DFT results

crystal  system  theory  remark  result
bare Co(0001)  N atom (in C5H16NSi2; bonded to H and 2 Si, and to Co of the surface) of reacted SiMe3(NHSiMe3) (split into C5H16NSi2 (on Co) and CH3 (on Co)), coverage 0.68 per nm²  r2SCAN ΔSCF on r2SCAN+rVV10 geometries  its lab check passed, but had no case like this; other products may be lower  N 1s core-level binding energy relative to E_F (calibrated against one experimental peak) 397.76 eV
pristine AlN (10-10) facet  surface N atom (bonded to 3 Al, and to Si of the adsorbate; 0.2 Å above the adsorbate-free surface's top heavy atom) beside intact adsorbed SiH3(NMe2), at a coverage of 1.08/nm²  PBEsol ΔSCF on r2SCAN+rVV10 geometries  its lab check passed, but had no case like this; at best metastable, as a reacted form is lower  N 1s core ionization energy (relative to the vacuum level of the surface with no adsorbate, calibrated using one experimental peak) 402.37 eV; N 1s binding energy shift relative to the substrate peak 1.02 eV
β-Si3N4(0001) surface with 6.0 NH2 and 6.0 NH groups per nm²  N atom (in C4H12N2Si; bonded to 2 C and Si; N-C 1.38 to 1.45 Å, N-Si 1.75 Å) of the adsorbed product of the step N-SiH(NMe2)2* + H → N-SiH(NMe2)(NMeCH2)* + H2 (earlier: SiH(NMe2)3 binds at N-H and loses NMe2 as HNMe2), at a coverage of 0.67/nm²  PBEsol ΔSCF on r2SCAN+rVV10 geometries  its lab check passed, but had no case like this; the product may have lower forms  N 1s core ionization energy (relative to the vacuum level of the surface with no adsorbate, calibrated using one experimental peak) 403.22 eV; N 1s binding energy shift relative to the substrate peak 2.67 eV
hydroxyl-covered monoclinic HfO2(-111) with OH densities of 2.3 nm⁻² (terminal) and 2.3 nm⁻² (bridging)  N atom (bonded to 2 C and Hf; one of 4 alike) of intact adsorbed Hf(NEt2)4, at a coverage of 0.57/nm²  r2SCAN ΔSCF on r2SCAN+rVV10 geometries  its lab check passed, but had no case like this; at best metastable, as a reacted form is lower  N 1s core ionization energy (relative to the vacuum level of the surface with no adsorbate, calibrated using one experimental peak) 401.96 eV
hydroxyl-covered monoclinic ZrO2(-111) with a bridging OH density of 4.5 × 10¹⁴ cm⁻²  N atom (in C10H31N5Ta; bonded to H, 2 C and Ta; donating an H bond to O) of reacted Ta(NMe2)5 (turned into C10H31N5Ta (with H from the slab, on O)), at a coverage of 0.75/nm²  PBEsol ΔSCF on r2SCAN+rVV10 geometries  its lab check passed, but had no case like this; other products may be lower  N 1s core ionization energy (relative to the vacuum level of the surface with no adsorbate, calibrated using one experimental peak) 404.26 eV
bare cubic TaN(100), distorted  N atom (bonded to 2 C and Si, and to Ta of the surface; one of 2 alike) of intact adsorbed SiH(NMe2)3, coverage 0.65 per nm²  PBEsol ΔSCF on r2SCAN+rVV10 geometries  its lab check passed, but had no case like this; the thin slab distorts; the surface is metastable, as it has a lower form; the slab is probably too thin, so it may be 0.4 eV off; the hole is probably overscreened in this small cell  N 1s core-level binding energy relative to E_F (calibrated against one experimental peak) 399.56 eV; N 1s binding energy shift relative to the substrate peak 0.92 eV
Ge(100)-p(2×2) (clean, buckled dimers)  N atom (bonded to 2 C and Ti; one of 2 alike) of intact adsorbed Ti(NMe2)4, at a coverage of 0.78/nm²  HSE06 ΔSCF on r2SCAN+rVV10 geometries  its lab check passed, but had no case like this; less sure, as electrons probably drifted into a level that the hole pulls down  N 1s core ionization energy (relative to the vacuum level of the surface with no adsorbate, calibrated using one experimental peak) 402.99 eV
H-covered Ru(0001) (θ = 1 ML, fcc sites)  N atom (in C16H40N4Ta, which has no bond to the surface; bonded to 2 C and Ta; one of 2 alike) of reacted Ta(NtBu)(NEt2)3 (turned into C16H40N4Ta (with H from the slab, with no bond to the surface)), at a coverage of 0.63/nm²  r2SCAN ΔSCF on r2SCAN+rVV10 geometries  its lab check passed, but had no case like this; other products may be lower; the hole is probably overscreened in this small cell; a charge-transfer final state, so the main line may lie higher  N 1s core-level binding energy relative to E_F (calibrated against one experimental peak) 398.81 eV
hydroxylated α-Al2O3(0001), with 15.3 bridging OH per nm²  N atom (bonded to 2 C and Ta; accepting an H bond from O; one of 3 alike) of intact adsorbed Ta(NtBu)(NMe2)3, coverage 0.73 per nm²  r2SCAN ΔSCF on r2SCAN+rVV10 geometries  its lab check passed, but had no case like this  N 1s core ionization energy (relative to the vacuum level of the surface with no adsorbate, calibrated using one experimental peak) 402.31 eV
amorphous Si2N2O with surface densities of 1.7 NH2, 3.4 OH and 3.4 NH per nm²  surface N atom (bonded to 2 Si, and to O of the adsorbate; 3.4 Å below the adsorbate-free surface's top heavy atom) beside reacted O2 (split into O (on N) and O (on Si)), at a coverage of 0.85/nm²  HSE06 ΔSCF on r2SCAN+rVV10 geometries  its lab check passed, but had no case like this; one small patch, and a learned potential made the glass; the surface is metastable, as it has a lower form; other products may be lower; less sure, as electrons probably drifted into a level that the hole pulls down  N 1s core ionization energy (relative to the vacuum level of the surface with no adsorbate, calibrated using one experimental peak) 404.35 eV; N 1s binding energy shift relative to the substrate peak 2.09 eV
NH/TiN(111) (1 ML, bulk-continuation N sites)  N atom (in C6H18N3Ti; bonded to 2 C and Ti; accepting an H bond from N; one of 2 alike) of the adsorbed product of the step N-Ti(NEtMe)3* + NH3 → N-Ti(NH2)(NEtMe)2* + HNEtMe (earlier: Ti(NEtMe)4 binds at N-H and loses NEtMe as HNEtMe), at a coverage of 1.08/nm²  RPBE ΔSCF on r2SCAN+rVV10 geometries  its lab check passed, but had no case like this; an idealized termination; the product may have lower forms; the hole is probably overscreened in this small cell  N 1s core-level binding energy relative to E_F (calibrated against one experimental peak) 397.87 eV; N 1s binding energy shift relative to the substrate peak 0.65 eV
clean Ir(111)  N atom (bonded to 2 C and Al) of intact adsorbed Al(NMe2)3, at a coverage of 0.98/nm²  RPBE ΔSCF on r2SCAN+rVV10 geometries  its lab check passed, but had no case like this  N 1s core-level binding energy relative to E_F (calibrated against one experimental peak) 397.11 eV